DFT results

cubic PbTiO3 [Pm-3m], starting from the Pm-3m structure by DFT-PBE (remark: doubtful: it includes the strain energy of another functional's geometry) => energy relative to the I4/m structure 41.48 meV/atom
CuInO2 [P4mm], using the CuGaO2 cell parameters by PBE+D3(BJ) => density of states within about 0.2 eV of the Fermi level 0.328 states/eV per atom, mean Fermi velocity 5.262 10⁵ m/s